DFT results

crystal; symmetry; system; theory; N(E) within ~0.2 eV of EF [states/eV per atom]
YSc₂S₃ (yttrium scandium sulfide); P3̄m1, No. 164; (101̄0) facet, d_slab = 12.9 Å; r2SCAN+SOC; 0.521